First-principles data

With r2SCAN, we obtain for LaTcO4Cl (space group C2/m) a magnetization M of 0.00 μ_B/atom.

Calculations on La3Sn2 (space group P4/mbm, #127) with r2SCAN yield a magnetization M of 0.18 μ_B/atom.

Calculations on Co2PtSe6 (space group C2/m, #12) with r2SCAN+rVV10 yield a magnetization M of 0.00 μ_B/atom.

Calculations on MnC2O4·2H2O (space group C2/c, #15) with r2SCAN+U+rVV10 yield a magnetization M of 0.00 μ_B/atom.